Computed values

At the r²SCAN level, the (010) face of Na3Th(PO4)(P2O7) (P-1, No. 2) (terminated by O over half a plane of Na and O, from the bulk band edges) shows an ionization energy of 7.06 eV. According to r²SCAN, the (10-11) face of SrSbAsO6 (P312, No. 149) (terminated by 2 O over Sb, from the bulk band edges) has an ionization energy of 7.64 eV. According to r²SCAN, the (001) face of Cu10Hg3Zn2Sn5S20 (C2, No. 5) (terminated by half a plane of Hg over S, Cu, S, Sn and S, from the bulk band edges) has an ionization energy of 4.98 eV. At the r²SCAN level, the (110) surface of MgZr2O5 (Cmcm) (ending in 2 O over O, from the bulk band edges) shows an ionization energy of 7.04 eV. At the HSE06 level, the (010) face of monoclinic Li3TiF6 (terminated by 3 Li over Li6F12, from the bulk band edges) shows an ionization energy of 5.19 eV. At the r²SCAN level, the (0001) face of shandite Co3InSnS2 (terminated by S over Co3Sn, from the bulk band edges) shows an ionization energy of 5.50 eV. At the HSE06 level, the (110) face of K2HfF6 (Fm-3m, No. 225) (terminated by 2 F over K2HfF2, from the bulk band edges) shows an ionization energy of 10.44 eV. According to HSE06, the (100) face of CaNbO4 (P-1, No. 2) (terminated by O over O and Ca, from the bulk band edges) has an ionization energy of 7.87 eV. At the r²SCAN level, the (102) surface of AgBS2 (I-42d) (ending in S over Ag2B2S2, from the bulk band edges) shows an ionization energy of 5.80 eV. According to r²SCAN, the (001) surface of Sc3SbO7 (C2221) (ending in 2 O over ScSb, from the bulk band edges) has an ionization energy of 6.72 eV. According to r²SCAN+rVV10, the (001) face of L-SbOF (Pnma, No. 62) (terminated by Sb over O, from the bulk band edges) has an ionization energy of 5.23 eV. According to HSE06, the (10-11) face of hexagonal FeInO3 (terminated by half a plane of In over 2 O, from the bulk band edges) has an ionization energy of 6.11 eV.